DFT results

DFT-r2SCAN predicts that a Ta substitutional on Si (Ta_Si) in Ti5Si3 (pentatitanium trisilicide) in P6_3/mcm, No. 193 has a local magnetic moment on Ta of 0.0 μ_B, a relaxation volume ΔV_rel of 8.0 Å3, a minimum Ta-Ti distance of 2.63 Å and a minimum Ta-Si distance of 2.81 Å.
DD-PBE0 on HSE06 geometries predicts that a Co substitutional on Zn (Co_Zn) in wurtzite zinc oxide (charge state +1, S = 2, approximately Cs symmetry) has a combined contribution of all cobalt atoms to the net spin magnetisation of 3.13 electrons, a combined contribution of all oxygen atoms to the net spin magnetisation of 0.82 electrons and a combined contribution of all zinc atoms to the net spin magnetisation of 0.06 electrons.
harmonic transition-state theory on RPBE//rev-vdW-DF2 predicts that the elementary step AlHCl2* + * → AlHCl* + Cl* on Ni(111) (remark: DFT didn't follow the whole path) has a 200 °C forward rate constant, log10(k/s⁻¹) of 11.8, a 300 °C forward rate constant, log10(k/s⁻¹) of 11.9, a 400 °C forward rate constant, log10(k/s⁻¹) of 12.0, a log10 of the reverse reaction rate per site in s⁻¹ at unit coverages and 300 °C of 11.1 and a log10 of the reactive sticking coefficient at 300 °C of -0.1.
DFT-HSE06 gives an O vacancy with added F near the interface of amorphous HfO2 on amorphous InGa3Zn2O8 (2.5 Å into the amorphous InGa3Zn2O8 from interface 1) (remark: one site in one model) a spin-only total magnetic moment of the supercell, charge state +1 of 0.00 μ_B, a shortest bond distance from the F atom, to a neighbouring Ga, charge state +1 of 1.858 Å and a q_IAO(F), charge state +1 of -0.48 e.